Relaxed structures from a DFT study of a Ga vacancy near the interface of Al2SiO5 on GaN(0001)

They can include metastable forms and reference structures, such as a clean host or a free molecule. Learned potentials proposed many of the starting structures, and made any amorphous part.

A periodic cell (Al30Ga74H4N75O76Si15, charge -1), relaxed in r2SCAN:
274
Lattice="11.4785 0 0 -0.4415 11.47 0 0.5053 -0.5656 23.5528" pbc="T T T"
N 3.592 0.925 0.018
N 0.473 1.666 0.046
N 7.245 8.613 0.033
N 1 10.139 0.027
N 2.699 3.967 0.071
N 8.08 5.557 0.072
N 10.288 7.851 0.053
N 9.388 10.876 0.067
Ga 8.463 0.726 0.496
Ga 5.388 1.494 0.497
Ga 7.577 3.736 0.544
Ga 3.645 7.537 0.529
Ga 10.691 3.008 0.636
Ga 4.511 4.518 0.575
Ga 1.419 5.295 0.618
Ga 9.885 6.006 0.597
Ga 6.704 6.833 0.616
Ga 0.59 8.335 0.646
Ga 5.852 9.835 0.553
Ga 2.825 10.554 0.577
Ga 2.248 2.195 0.676
Ga 8.943 9.085 0.715
Ga -0.325 11.382 0.709
N 8.477 0.689 2.473
N 5.402 1.446 2.47
N 7.605 3.742 2.506
N 4.515 4.501 2.54
N 3.622 7.564 2.52
N 5.852 9.883 2.515
N 2.762 10.618 2.537
N 2.297 2.194 2.597
N 10.696 2.983 2.579
N 1.432 5.297 2.566
N 9.836 6.043 2.553
N 6.73 6.815 2.568
N 0.567 8.336 2.575
N 8.954 9.103 2.629
N -0.34 11.381 2.623
Ga 6.722 0.187 3.163
Ga 3.647 0.924 3.183
Ga 0.533 1.704 3.241
Ga 8.919 2.469 3.167
Ga 5.838 3.231 3.153
Ga 2.755 3.999 3.184
Ga 11.149 4.769 3.206
Ga 8.055 5.531 3.166
Ga 4.953 6.291 3.161
Ga 1.889 7.064 3.219
Ga 10.281 7.818 3.225
Ga 7.162 8.598 3.197
Ga 4.085 9.344 3.167
Ga 1.01 10.117 3.229
Ga 9.357 10.901 3.221
N 6.729 0.182 5.118
N 3.634 0.93 5.132
N 8.935 2.464 5.118
N 5.841 3.232 5.106
N 2.749 3.991 5.135
N 11.151 4.761 5.146
N 8.06 5.531 5.115
N 4.955 6.295 5.114
N 7.163 8.601 5.143
N 4.079 9.356 5.125
N 0.542 1.7 5.181
N 1.872 7.066 5.157
N 10.275 7.832 5.168
N 0.994 10.124 5.173
N 9.369 10.896 5.162
Ga 7.611 3.745 5.746
Ga 11.579 -0.084 5.825
Ga 8.486 0.696 5.794
Ga 5.395 1.452 5.759
Ga 2.318 2.209 5.8
Ga 10.695 2.982 5.789
Ga 4.516 4.513 5.758
Ga 1.439 5.275 5.787
Ga 9.827 6.037 5.773
Ga 6.721 6.804 5.751
Ga 3.645 7.572 5.777
Ga 0.564 8.343 5.824
Ga 8.93 9.104 5.79
Ga 5.835 9.869 5.788
Ga 2.763 10.621 5.814
N 8.492 0.698 7.742
N 5.379 1.452 7.691
N 10.704 2.986 7.736
N 7.622 3.747 7.683
N 4.512 4.514 7.705
N 1.444 5.283 7.72
N 9.843 6.038 7.71
N 6.725 6.804 7.687
N 3.639 7.571 7.709
N 8.932 9.103 7.737
N 5.828 9.87 7.739
N 11.566 -0.088 7.782
N 2.311 2.197 7.751
N 0.574 8.359 7.773
N 2.754 10.613 7.772
Ga 5.837 3.244 8.327
Ga 8.059 5.539 8.302
Ga 6.708 0.204 8.353
Ga 3.642 0.926 8.404
Ga 0.534 1.705 8.398
Ga 8.937 2.489 8.379
Ga 2.763 4.003 8.402
Ga 11.173 4.768 8.372
Ga 4.953 6.291 8.373
Ga 1.899 7.054 8.394
Ga 10.274 7.827 8.351
Ga 7.158 8.58 8.364
Ga 4.07 9.32 8.429
Ga 9.348 10.878 8.422
Ga 0.993 10.146 8.461
N 5.964 3.133 10.193
N 8.083 5.559 10.232
N 4.985 6.474 10.247
N 6.691 0.226 10.279
N 8.96 2.505 10.339
N 2.564 3.944 10.279
N 11.173 4.775 10.324
N 1.894 7.056 10.328
N 10.296 7.82 10.278
N 7.162 8.588 10.304
N 3.629 0.906 10.369
N 0.483 1.681 10.355
N 4.061 9.296 10.38
N 9.297 10.871 10.396
N 0.972 10.181 10.461
Ga 2.291 2.211 10.905
Ga 7.576 3.818 10.865
Ga 9.834 6.055 10.864
Ga 6.709 6.769 10.898
Ga 0.57 8.332 10.914
Ga 5.831 9.874 10.902
Ga 11.477 -0.064 11.048
Ga 8.423 0.733 10.958
Ga 5.363 1.508 10.96
Ga 10.714 3.021 10.979
Ga 1.487 5.299 11
Ga 8.921 9.03 11.007
Ga 3.631 7.472 11.149
Ga 2.8 10.594 11.118
H 9.096 8.703 12.49
O 6.007 10.291 12.622
O 2.191 2.001 12.745
O 7.58 3.833 12.712
O 9.79 5.686 12.713
O 6.861 6.435 12.683
O 0.831 8.259 12.707
O 8.312 1.08 12.833
O 5.428 1.813 12.814
O 11.054 0.362 12.908
O 11.099 3.167 12.893
O 1.196 5.475 12.899
O 3.544 7.163 12.947
O 3.288 10.461 12.883
O 3.97 4.069 13.111
Al 7.073 2.271 13.409
Al 0.59 1.763 13.522
Al 11.142 4.846 13.493
Al 8.185 5.428 13.517
Al 3.824 2.308 13.629
Al 9.471 0.181 13.878
Al 2.243 6.552 13.888
O 8.141 10.07 14.03
Si 6.448 10.052 14.113
Si 0.549 8.805 14.175
Al 6.328 7.021 14.29
Si 2.85 10.82 14.376
O 1.325 10.194 14.46
Si 4.285 4.676 14.552
O 8.112 7.016 14.648
O 10.511 8.803 14.598
O 3.436 0.915 14.663
O 5.941 8.632 14.669
O 8.758 4.467 14.89
O 5.562 5.573 14.865
Al 8.829 8.608 14.877
O 7.091 2.397 15.089
O 1.202 7.524 15.056
O 6.479 -0.295 15.169
O 0.752 1.737 15.203
O 2.977 5.483 15.226
O 4.156 3.206 15.334
O 11.186 5.264 15.28
O 9.696 0.76 15.456
O 3.544 10.292 15.844
Si 9.757 4.771 16.045
Al 0.115 6.777 16.407
O 8.602 9.219 16.445
Al 1.084 0.866 16.593
Si 6.666 2.437 16.586
Al 5.607 -0.401 16.653
O 5.343 1.475 16.919
Al 3.687 2.371 16.859
O 10.095 3.387 16.89
O 0.754 10.609 16.891
Al 9.501 1.396 16.993
O 1.731 3.509 17.041
Al 2.758 5.011 17.039
O 9.674 6.119 16.977
O 6.562 3.889 17.235
O 2.695 0.98 17.355
O 1.446 6.187 17.442
O 11.158 8.156 17.395
Al 2.648 10.634 17.393
O 7.801 1.642 17.534
O 3.883 6.604 17.745
Al 11.682 3.256 17.763
O 6.696 6.797 17.75
O 6.519 10.127 17.771
O 11.291 1.4 17.9
O 3.966 3.856 17.893
Si 8.133 9.704 17.851
Si 0.378 9.436 17.965
O 9.349 -0.279 18.247
Al 8.42 6.748 18.233
O 2.011 9.06 18.193
O 4.195 10.778 18.224
Al 2.393 7.331 18.459
Al 5.557 4.081 18.636
Si 5.315 6.904 18.553
O 8.428 8.451 18.854
O 11.299 4.114 19.23
Al 5.436 10.072 19.23
O 11.225 10.189 19.213
Al 10.737 0.147 19.253
O 8.798 5.322 19.294
O 4.965 8.308 19.319
Al 7.544 1.718 19.38
O 9.153 2.554 19.484
O 5.404 5.589 19.58
O 6.216 2.813 19.66
Si 9.727 4.106 19.702
O 7.08 0.076 19.953
O 2.061 6.976 20.069
O 10.679 0.9 20.905
O 5.354 10.034 21.096
O 1.747 -0.371 21.286
O 1.416 2.565 21.288
O 10.087 3.823 21.327
O 2.327 4.727 21.293
O 9.392 7.315 21.291
O 6.367 7.493 21.348
O 8.046 9.875 21.34
O 7.658 1.934 21.361
O 4.611 2.607 21.413
O 0.24 8.648 21.444
O 2.939 9.053 21.353
Al 9.428 2.136 21.54
Si 6.246 2.921 21.519
Al 0.451 4.232 21.537
O 6.713 4.464 21.511
Al 5.688 5.868 21.511
O 0.261 6.017 21.458
Si 2.436 6.351 21.497
O 4.064 6.675 21.501
Al 4.619 8.434 21.506
Si 6.758 10.819 21.48
Al 0.832 0.99 21.746
Al 7.937 8.153 21.682
Al 3.049 3.205 21.778
Si 10.876 7.318 21.849
Si 1.527 9.593 21.804
H 4.053 0.364 22.55
H 8.548 4.998 22.605
H 9.895 10.234 22.601
N 7.182 -0.34 23.256
N 9.47 1.932 23.431
N 6.317 2.69 23.418
N 2.318 6.523 23.36
N 11.699 4.169 23.494
N 5.482 5.717 23.523
N 4.636 8.736 23.481

A periodic cell (Al30Ga74H4N75O76Si15, net moment 1 μB), relaxed in r2SCAN:
274
Lattice="11.4785 0 0 -0.4415 11.47 0 0.5053 -0.5656 23.5528" pbc="T T T"
N 3.594 0.917 0.021
N 0.472 1.66 0.049
N 1.001 10.136 0.034
N 2.697 3.961 0.074
N 8.078 5.554 0.076
N 10.286 7.848 0.056
N 7.244 8.613 0.054
N 9.387 10.871 0.079
Ga 8.462 0.72 0.507
Ga 5.388 1.485 0.498
Ga 7.578 3.731 0.545
Ga 3.645 7.535 0.534
Ga 10.692 3.003 0.637
Ga 4.509 4.513 0.573
Ga 1.415 5.293 0.613
Ga 9.885 6.003 0.596
Ga 6.705 6.829 0.623
Ga 0.589 8.332 0.65
Ga 5.85 9.836 0.569
Ga 2.823 10.55 0.591
Ga 2.249 2.185 0.673
Ga 8.946 9.081 0.726
Ga -0.325 11.378 0.715
N 8.473 0.681 2.488
N 5.402 1.435 2.474
N 7.609 3.735 2.506
N 4.513 4.492 2.541
N 3.622 7.56 2.525
N 5.849 9.878 2.536
N 2.297 2.176 2.595
N 10.697 2.974 2.582
N 1.429 5.296 2.561
N 9.837 6.038 2.555
N 6.733 6.809 2.575
N 0.571 8.33 2.584
N 8.955 9.096 2.641
N 2.764 10.611 2.556
N -0.341 11.372 2.633
Ga 5.843 3.219 3.141
Ga 6.718 0.183 3.18
Ga 3.651 0.919 3.194
Ga 0.533 1.696 3.244
Ga 8.92 2.463 3.171
Ga 2.741 3.986 3.161
Ga 11.149 4.761 3.202
Ga 8.059 5.522 3.163
Ga 4.953 6.287 3.15
Ga 1.892 7.056 3.224
Ga 10.284 7.811 3.227
Ga 7.162 8.593 3.202
Ga 4.084 9.333 3.182
Ga 1.011 10.111 3.238
Ga 9.356 10.894 3.228
N 6.719 0.179 5.15
N 8.934 2.455 5.128
N 5.85 3.218 5.092
N 2.719 3.967 5.104
N 11.151 4.75 5.143
N 8.068 5.52 5.115
N 4.958 6.286 5.104
N 3.646 0.922 5.157
N 0.538 1.687 5.187
N 1.885 7.055 5.172
N 10.28 7.828 5.175
N 7.162 8.595 5.154
N 4.078 9.337 5.154
N 0.998 10.117 5.191
N 9.365 10.886 5.173
Ga 7.609 3.739 5.745
Ga 4.489 4.487 5.675
Ga 6.728 6.788 5.735
Ga 11.574 -0.092 5.827
Ga 8.487 0.688 5.799
Ga 5.397 1.465 5.787
Ga 2.312 2.195 5.805
Ga 10.696 2.975 5.791
Ga 1.437 5.26 5.784
Ga 9.836 6.027 5.764
Ga 3.659 7.546 5.795
Ga 0.572 8.33 5.824
Ga 8.93 9.093 5.791
Ga 5.833 9.86 5.796
Ga 2.768 10.613 5.826
N 4.435 4.465 7.572
N 10.7 2.977 7.746
N 7.611 3.746 7.694
N 1.439 5.275 7.718
N 9.864 6.033 7.699
N 6.732 6.778 7.678
N 11.552 -0.104 7.79
N 8.488 0.686 7.756
N 5.389 1.496 7.764
N 2.303 2.157 7.76
N 3.683 7.516 7.771
N 0.594 8.343 7.782
N 8.923 9.084 7.751
N 5.82 9.865 7.765
N 2.771 10.598 7.802
Ga 6.704 0.208 8.347
Ga 5.785 3.329 8.295
Ga 8.097 5.538 8.308
Ga 4.97 6.155 8.285
Ga 10.283 7.814 8.336
Ga 7.144 8.55 8.342
Ga 3.651 0.925 8.426
Ga 0.526 1.691 8.407
Ga 8.928 2.486 8.364
Ga 2.739 3.976 8.408
Ga 11.18 4.759 8.38
Ga 1.912 7.024 8.396
Ga 4.072 9.287 8.433
Ga 0.986 10.139 8.438
Ga 9.338 10.859 8.426
N 5.873 4.182 10.064
N 5.476 5.492 10.057
N 8.255 5.605 10.229
N 6.704 0.201 10.274
N 8.901 2.517 10.331
N 2.668 3.937 10.272
N 11.213 4.768 10.335
N 1.902 7.038 10.348
N 10.302 7.84 10.271
N 7.099 8.491 10.3
N 3.631 0.87 10.411
N 0.473 1.666 10.365
N 4.055 9.252 10.421
N 0.938 10.172 10.442
N 9.264 10.838 10.418
Ga 2.297 2.251 10.898
Ga 7.643 3.914 10.859
Ga 9.941 6.067 10.889
Ga 6.796 6.665 10.883
Ga 0.535 8.333 10.894
Ga 5.86 9.801 10.912
Ga 11.45 -0.061 11.045
Ga 8.432 0.739 10.964
Ga 10.706 3.022 10.969
Ga 1.55 5.218 10.985
Ga 8.889 8.987 10.999
Ga 2.708 10.579 11.099
Ga 5.312 0.987 11.261
Ga 3.357 7.729 11.361
H 8.952 8.549 12.464
O 5.926 10.514 12.576
O 2.197 2.055 12.747
O 7.637 3.883 12.7
O 9.839 5.734 12.747
O 6.856 6.419 12.682
O 0.963 8.303 12.669
O 8.324 1.125 12.828
O 5.465 1.929 12.787
O 3.286 10.445 12.848
O 11.062 0.374 12.904
O 11.086 3.17 12.893
O 1.23 5.464 12.902
O 3.575 7.153 13.023
O 3.992 4.137 13.163
Al 7.134 2.347 13.41
Al 0.597 1.78 13.515
Al 11.172 4.844 13.498
Al 8.227 5.482 13.531
Al 3.802 2.387 13.644
Al 9.486 0.213 13.866
Al 2.241 6.506 13.942
O 8.118 10.113 13.919
Si 6.434 10.13 14.048
Si 0.573 8.821 14.137
Al 6.331 7.05 14.271
O 10.507 8.883 14.431
Si 2.874 10.828 14.362
O 5.904 8.68 14.472
O 1.355 10.199 14.454
O 3.509 0.92 14.589
Si 4.309 4.707 14.617
O 8.111 7.073 14.631
Al 8.843 8.668 14.8
O 8.747 4.506 14.909
O 5.569 5.63 14.916
O 1.16 7.517 15.028
O 7.077 2.432 15.085
O 6.491 -0.274 15.161
O 0.794 1.742 15.191
O 11.205 5.245 15.285
O 2.985 5.497 15.281
O 9.7 0.792 15.442
O 4.156 3.221 15.362
O 3.564 10.308 15.827
Si 9.773 4.767 16.052
O 8.602 9.326 16.346
Al 0.105 6.77 16.424
Al 1.104 0.9 16.603
Si 6.679 2.455 16.592
Al 5.627 -0.384 16.655
O 5.36 1.488 16.922
Al 3.718 2.393 16.901
O 10.102 3.388 16.898
O 0.776 10.64 16.881
Al 9.51 1.381 17.002
O 9.705 6.125 16.977
O 1.729 3.525 17.08
Al 2.754 5.024 17.097
O 6.565 3.904 17.241
O 2.726 0.994 17.337
O 11.148 8.207 17.311
Al 2.662 10.643 17.383
O 7.809 1.649 17.527
O 1.44 6.214 17.462
O 6.701 6.805 17.741
O 6.53 10.138 17.744
Al 11.678 3.263 17.795
O 3.88 6.603 17.769
Si 8.15 9.728 17.788
O 11.308 1.409 17.905
O 3.977 3.87 17.926
Si 0.382 9.455 17.935
O 9.368 -0.258 18.213
Al 8.426 6.746 18.223
O 2.01 9.067 18.175
O 4.209 10.781 18.214
Al 2.399 7.351 18.481
Si 5.326 6.91 18.558
Al 5.578 4.092 18.656
O 8.472 8.467 18.759
Al 5.455 10.079 19.225
O 11.226 10.186 19.193
Al 10.744 0.147 19.255
O 11.292 4.122 19.257
O 8.793 5.322 19.285
O 4.981 8.32 19.308
Al 7.548 1.714 19.382
O 9.152 2.553 19.481
O 5.427 5.603 19.588
O 6.221 2.807 19.661
Si 9.715 4.107 19.716
O 7.095 0.063 19.939
O 2.056 6.984 20.084
O 10.678 0.896 20.904
O 5.355 10.042 21.095
O 1.742 -0.375 21.285
O 1.412 2.565 21.287
O 10.067 3.819 21.338
O 2.325 4.73 21.296
O 9.384 7.328 21.288
O 8.047 9.869 21.338
O 7.654 1.918 21.361
O 4.61 2.611 21.412
O 6.368 7.501 21.358
O 0.239 8.647 21.448
O 2.942 9.056 21.36
Al 9.425 2.126 21.549
Si 6.245 2.915 21.526
Al 0.442 4.233 21.532
O 6.714 4.458 21.513
Al 5.696 5.871 21.521
O 0.238 6.011 21.454
Si 2.447 6.353 21.505
O 4.072 6.679 21.5
Al 4.622 8.443 21.522
Si 6.762 10.818 21.481
Al 0.832 0.988 21.749
Al 7.935 8.156 21.713
Al 3.045 3.205 21.779
Si 10.87 7.318 21.849
Si 1.526 9.592 21.809
H 4.055 0.345 22.553
H 8.546 4.995 22.609
H 9.895 10.23 22.613
N 7.185 -0.346 23.261
N 9.469 1.923 23.438
N 6.317 2.683 23.421
N 2.319 6.522 23.361
N 11.696 4.164 23.493
N 5.483 5.714 23.529
N 4.637 8.736 23.493

A periodic cell (Al30Ga74H4N75O76Si15, charge -1, net moment 2 μB), relaxed in r2SCAN:
274
Lattice="11.4785 0 0 -0.4415 11.47 0 0.5053 -0.5656 23.5528" pbc="T T T"
N 3.592 0.925 0.018
N 0.473 1.666 0.046
N 7.244 8.614 0.034
N 0.999 10.139 0.027
N 2.698 3.967 0.071
N 8.079 5.557 0.073
N 10.286 7.85 0.053
N 9.387 10.875 0.067
Ga 8.462 0.726 0.497
Ga 5.387 1.494 0.497
Ga 7.576 3.736 0.545
Ga 3.644 7.537 0.53
Ga 10.691 3.007 0.636
Ga 4.51 4.518 0.575
Ga 1.417 5.295 0.618
Ga 9.884 6.006 0.597
Ga 6.703 6.833 0.617
Ga 0.588 8.336 0.645
Ga 5.85 9.835 0.554
Ga 2.823 10.554 0.578
Ga 2.248 2.195 0.676
Ga 8.942 9.085 0.715
Ga -0.326 11.382 0.708
N 8.476 0.689 2.473
N 5.401 1.446 2.471
N 7.604 3.742 2.507
N 4.514 4.501 2.541
N 3.62 7.564 2.521
N 5.851 9.883 2.516
N 2.76 10.618 2.537
N 2.296 2.195 2.597
N 10.695 2.983 2.579
N 1.43 5.297 2.565
N 9.834 6.042 2.554
N 6.728 6.815 2.57
N 0.565 8.337 2.575
N 8.953 9.103 2.629
N -0.341 11.381 2.623
Ga 6.721 0.187 3.163
Ga 3.646 0.925 3.183
Ga 0.532 1.704 3.241
Ga 8.918 2.469 3.167
Ga 5.837 3.231 3.154
Ga 2.753 4 3.184
Ga 11.147 4.769 3.206
Ga 8.054 5.53 3.168
Ga 4.951 6.292 3.161
Ga 1.887 7.064 3.219
Ga 10.279 7.818 3.225
Ga 7.16 8.599 3.197
Ga 4.084 9.344 3.167
Ga 1.009 10.118 3.229
Ga 9.356 10.901 3.221
N 6.728 0.181 5.118
N 3.632 0.931 5.132
N 8.934 2.464 5.119
N 5.841 3.231 5.107
N 2.746 3.992 5.135
N 11.149 4.761 5.146
N 8.058 5.531 5.118
N 4.952 6.296 5.115
N 7.161 8.601 5.144
N 4.077 9.358 5.125
N 0.541 1.7 5.18
N 1.87 7.067 5.157
N 10.272 7.832 5.168
N 0.992 10.125 5.173
N 9.368 10.896 5.162
Ga 7.61 3.743 5.747
Ga 11.578 -0.083 5.826
Ga 8.485 0.695 5.795
Ga 5.393 1.45 5.758
Ga 2.316 2.211 5.803
Ga 10.695 2.982 5.791
Ga 4.513 4.512 5.753
Ga 1.437 5.276 5.788
Ga 9.825 6.037 5.774
Ga 6.72 6.804 5.75
Ga 3.642 7.576 5.776
Ga 0.561 8.344 5.824
Ga 8.928 9.105 5.79
Ga 5.833 9.869 5.789
Ga 2.76 10.623 5.814
N 8.492 0.696 7.742
N 5.378 1.45 7.691
N 10.705 2.986 7.737
N 7.619 3.743 7.687
N 4.508 4.513 7.701
N 1.442 5.285 7.72
N 9.838 6.037 7.712
N 6.72 6.802 7.692
N 3.637 7.573 7.71
N 8.929 9.102 7.737
N 5.826 9.868 7.74
N 11.565 -0.087 7.782
N 2.311 2.199 7.751
N 0.569 8.36 7.772
N 2.751 10.616 7.771
Ga 5.828 3.244 8.303
Ga 8.056 5.536 8.305
Ga 4.944 6.284 8.342
Ga 6.708 0.202 8.354
Ga 3.64 0.928 8.406
Ga 0.537 1.706 8.402
Ga 8.941 2.486 8.378
Ga 2.758 4.005 8.411
Ga 11.173 4.768 8.374
Ga 1.894 7.055 8.393
Ga 10.27 7.826 8.35
Ga 7.156 8.581 8.364
Ga 4.065 9.324 8.43
Ga 9.349 10.877 8.423
Ga 0.99 10.147 8.46
N 5.984 3.103 10.184
N 8.079 5.554 10.234
N 4.978 6.51 10.243
N 6.696 0.22 10.279
N 8.962 2.5 10.338
N 2.636 3.969 10.289
N 11.176 4.776 10.324
N 1.887 7.06 10.326
N 10.287 7.818 10.277
N 7.154 8.576 10.304
N 3.628 0.91 10.367
N 0.5 1.685 10.357
N 4.057 9.3 10.381
N 9.301 10.867 10.399
N 0.97 10.181 10.457
Ga 2.306 2.234 10.901
Ga 7.606 3.813 10.873
Ga 9.84 6.048 10.862
Ga 6.738 6.775 10.911
Ga 0.56 8.333 10.909
Ga 5.832 9.876 10.901
Ga 11.482 -0.057 11.044
Ga 8.427 0.727 10.959
Ga 5.363 1.471 10.967
Ga 10.722 3.017 10.974
Ga 1.499 5.287 10.986
Ga 8.916 9.03 11.006
Ga 2.797 10.601 11.111
Ga 3.597 7.517 11.159
H 9.073 8.69 12.489
O 6.009 10.291 12.623
O 2.198 2.017 12.745
O 7.579 3.83 12.715
O 9.786 5.682 12.713
O 6.846 6.418 12.69
O 0.829 8.262 12.701
O 8.314 1.079 12.834
O 5.431 1.811 12.811
O 11.059 0.366 12.907
O 11.099 3.167 12.892
O 1.202 5.473 12.893
O 3.545 7.164 12.947
O 3.289 10.459 12.877
O 3.997 4.075 13.119
Al 7.074 2.265 13.411
Al 0.597 1.767 13.518
Al 11.148 4.847 13.486
Al 8.185 5.425 13.522
Al 3.827 2.313 13.63
Al 9.479 0.183 13.878
Al 2.246 6.544 13.888
O 8.146 10.074 14.028
Si 6.453 10.054 14.114
Si 0.551 8.804 14.171
Al 6.33 7.022 14.299
Si 2.854 10.819 14.371
O 1.33 10.191 14.459
Si 4.294 4.676 14.565
O 8.115 7.018 14.64
O 10.514 8.806 14.596
O 3.441 0.914 14.656
O 5.947 8.634 14.671
O 8.748 4.467 14.899
O 5.566 5.578 14.887
Al 8.833 8.61 14.874
O 7.084 2.399 15.09
O 1.202 7.52 15.05
O 6.482 -0.292 15.169
O 0.756 1.736 15.2
O 2.979 5.481 15.228
O 4.153 3.205 15.341
O 11.184 5.262 15.275
O 9.698 0.762 15.457
O 3.547 10.292 15.841
Si 9.757 4.769 16.044
Al 0.115 6.776 16.403
O 8.601 9.218 16.443
Al 1.083 0.865 16.59
Si 6.664 2.437 16.588
Al 5.607 -0.401 16.651
O 5.342 1.475 16.922
Al 3.685 2.372 16.866
O 10.097 3.386 16.891
O 0.754 10.608 16.888
Al 9.501 1.395 16.994
O 1.733 3.508 17.043
Al 2.758 5.011 17.041
O 9.677 6.118 16.976
O 6.56 3.888 17.238
O 2.695 0.978 17.353
O 1.445 6.187 17.44
O 11.159 8.155 17.391
Al 2.648 10.632 17.389
O 7.801 1.642 17.534
O 3.882 6.604 17.747
O 6.697 6.797 17.75
Al 11.683 3.254 17.765
Si 8.133 9.704 17.849
O 6.519 10.127 17.77
O 11.293 1.399 17.9
O 3.965 3.856 17.899
Si 0.378 9.435 17.962
O 9.35 -0.279 18.246
Al 8.421 6.747 18.232
O 2.011 9.058 18.191
O 4.195 10.776 18.222
Al 2.391 7.33 18.459
Al 5.558 4.081 18.639
Si 5.316 6.904 18.553
O 8.429 8.452 18.851
O 11.299 4.111 19.233
Al 5.436 10.072 19.229
O 11.226 10.187 19.211
Al 10.738 0.146 19.253
O 8.799 5.321 19.293
O 4.967 8.308 19.319
Al 7.544 1.717 19.38
O 9.152 2.553 19.483
O 5.406 5.591 19.581
O 6.217 2.812 19.661
Si 9.727 4.104 19.702
O 7.079 0.075 19.952
O 2.06 6.974 20.07
O 10.679 0.899 20.905
O 5.352 10.036 21.096
O 1.746 -0.372 21.286
O 1.416 2.565 21.288
O 10.084 3.821 21.327
O 2.326 4.728 21.294
O 9.389 7.317 21.291
O 6.366 7.495 21.349
O 8.045 9.875 21.34
O 7.657 1.932 21.361
O 4.61 2.61 21.413
O 0.239 8.647 21.443
O 2.937 9.051 21.353
Al 9.428 2.134 21.541
Si 6.246 2.921 21.52
Al 0.449 4.232 21.536
O 6.714 4.463 21.511
Al 5.689 5.868 21.512
O 0.254 6.015 21.455
Si 2.438 6.352 21.497
O 4.065 6.675 21.5
Al 4.618 8.435 21.507
Si 6.756 10.82 21.48
Al 0.832 0.99 21.746
Al 7.936 8.155 21.684
Al 3.048 3.206 21.778
Si 10.874 7.317 21.848
Si 1.525 9.592 21.803
H 4.053 0.362 22.55
H 8.546 4.998 22.606
H 9.894 10.234 22.601
N 7.181 -0.34 23.256
N 9.469 1.931 23.432
N 6.316 2.69 23.419
N 2.317 6.524 23.359
N 11.697 4.169 23.494
N 5.482 5.717 23.524
N 4.635 8.737 23.482
